Cs3VO4 [Imm2] / r2SCAN (remark: doubtful) / orientationally averaged effective hole mass (harmonic average) 4.494 m_e